Simulation summary

At the GGA-PBEsol level, Al substituting for Si (site 1 of 4) in 8H-SiC [P63mc] (12.5% Al) (remark: doubtful) shows a net spin magnetization integrated over the cell of 0.120 μB and a largest local magnetic moment (spin contribution) of 0.051 μB. According to LAK, Cu on the Cd site (Cu(Cd)) (site 1 of 3) in CdZnO2 [P3m1, No. 156] (1 of 9 replaced) (remark: doubtful: the cell isn't fully relaxed) has a net spin magnetization integrated over the cell of 1.125 μB and a largest local magnetic moment (spin contribution) of 0.761 μB. At the LDA level, P on the O site (P(O)) (3-fold site) in Mg2C2O3Se3 [C2, No. 5] (1 of 9 replaced) shows a net spin magnetization integrated over the cell of 1 μB and a largest local magnetic moment (spin contribution) of 0.541 μB. According to r2SCAN+D4, C substituting for N (next to 1 Al and 3 In) in In3AlN4 [Pm] (1 in 16) has a net spin magnetization integrated over the cell of 1 μB and a largest local magnetic moment (spin contribution) of 0.291 μB. At the r²SCAN level, P substituting for Te (next to 3 Bi) in a sheet of GeBi2Te4 (1 in 16) (remark: doubtful) shows a net spin magnetization integrated over the cell of 0.333 μB and a largest local magnetic moment (spin contribution) of 0.035 μB. At the optB88-vdW+U level, a neutral O vacancy (site 3 of 3) in CrO3 [Ama2] (32-atom cell) shows a net spin magnetization integrated over the cell of 2.001 μB and a largest local magnetic moment (spin contribution) of 1.119 μB. At the r2SCAN+D4 level, C on the N site (C(N)) in wurtzite indium mononitride [P63mc, No. 186] (C doping level: 25%) (remark: doubtful) shows a net spin magnetization integrated over the cell of 0.166 μB and a largest local magnetic moment (spin contribution) of 0.082 μB. At the rVV10 level, Sb on the Mo site (Sb(Mo)) (site 2 of 2) in Mo3WS8 [Imm2, No. 44] (1 of 6 replaced) (remark: doubtful) shows a net spin magnetization integrated over the cell of 0.152 μB and a largest local magnetic moment (spin contribution) of 0.031 μB. At the GGA-PBE level, Au on the Cd site (Au(Cd)) in cadmium thiochromite [I41/amd, No. 141] (1 of 4 replaced) shows a net spin magnetization integrated over the cell of 23 μB and a largest local magnetic moment (spin contribution) of 2.889 μB. According to r²SCAN, Au on the Mg site (Au(Mg)) (site 1 of 2) in Mg2SnS4 [Pnma, No. 62] (1 of 8 replaced) has a net spin magnetization integrated over the cell of 1 μB and a largest local magnetic moment (spin contribution) of 0.312 μB. According to mBJ, a neutral Ge vacancy (V(Ge)) (site 1 of 2) in Ge5SiN8 [I-4, No. 82] (28-atom host supercell) has a net spin magnetization integrated over the cell of 4 μB and a largest local magnetic moment (spin contribution) of 0.598 μB. At the LDA level, Ti on the Ga site (Ti(Ga)) (site 1 of 2) in defect chalcopyrite mercury selenogallate (Ti doping level: 10%) shows a net spin magnetization integrated over the cell of 0.926 μB and a largest local magnetic moment (spin contribution) of 0.647 μB. According to rSCAN, Fe on the Mo site (Fe(Mo)) (site 3 of 4) in Mo4S5Se3 [P3m1, No. 156] (Fe doping level: 25%) (remark: doubtful: the moment doesn't fit the electron count, so bands are partly filled on this k-mesh) has a net spin magnetization integrated over the cell of 2.181 μB and a largest local magnetic moment (spin contribution) of 2.312 μB. At the r²SCAN level, Mg on the Sc site (Mg(Sc)) (4-fold site) in Sc2GaAlO6 [Cm, No. 8] (Mg doping level: 12.5%) shows a net spin magnetization integrated over the cell of 1 μB and a largest local magnetic moment (spin contribution) of 0.707 μB. According to LDA, In on the Sn site (In(Sn)) in gamma-tin difluoride (1 of 8 replaced) has a net spin magnetization integrated over the cell of 1 μB and a largest local magnetic moment (spin contribution) of 0.761 μB. According to PBE+D3(BJ), S on the N site (S(N)) (site 3 of 8) in GeSi5N8 [Pm, No. 6] (1 of 16 replaced) has a net spin magnetization integrated over the cell of 0.999 μB and a largest local magnetic moment (spin contribution) of 0.086 μB. At the PBE+D3(BJ) level, P on the S site (P(S)) (next to 3 Ga) in InGaS2 [P-6m2, No. 187] (P doping level: 6.25%) (remark: doubtful: the moment doesn't fit the electron count, so bands are partly filled on this k-mesh) shows a net spin magnetization integrated over the cell of 0.563 μB and a largest local magnetic moment (spin contribution) of 0.098 μB. At the PBE+D3 level, As on the Se site (As(Se)) (site 3 of 3) in In2Ga2SSe3 [P3m1, No. 156] (As doping level: 8.33%) (remark: doubtful) shows a net spin magnetization integrated over the cell of 0.218 μB and a largest local magnetic moment (spin contribution) of 0.088 μB. According to AM05, a neutral Mo-on-S antisite defect (Mo(S)) in a sheet of molybdenum(IV) sulfide (36-atom host supercell) has a net spin magnetization integrated over the cell of 2 μB and a largest local magnetic moment (spin contribution) of 1.783 μB. At the r2SCAN+D3(BJ)-ATM level, a neutral Zn vacancy (V(Zn)) in chalcopyrite zinc germanium diphosphide (40-atom host supercell) (remark: doubtful: the moment doesn't fit the electron count, so bands are partly filled on this k-mesh) shows a net spin magnetization integrated over the cell of 1.184 μB and a largest local magnetic moment (spin contribution) of 0.098 μB. At the GGA-PBE level, a neutral Ga vacancy (V(Ga)) (site 4 of 9) in YIn2Ga9N12 [P1, No. 1] (24-atom host supercell) shows a net spin magnetization integrated over the cell of 3 μB and a largest local magnetic moment (spin contribution) of 0.528 μB. According to GGA-PBEsol, a neutral Si vacancy (V(Si)) in YLuSi2O7 [C2, No. 5] (33-atom host supercell) has a net spin magnetization integrated over the cell of 4 μB and a largest local magnetic moment (spin contribution) of 0.868 μB. According to GGA-PBEsol, La on the Zr site (La(Zr)) (site 1 of 2) in HfZr3O8 [P-4m2, No. 115] (La doping level: 8.33%) (remark: doubtful) has a net spin magnetization integrated over the cell of 0.997 μB. According to GGA-PBEsol, N on the O site (N(O)) (3-fold site) in MgPbSn2O6 [R3, No. 146] (1 of 18 replaced) has a net spin magnetization integrated over the cell of 1 μB and a largest local magnetic moment (spin contribution) of 0.369 μB.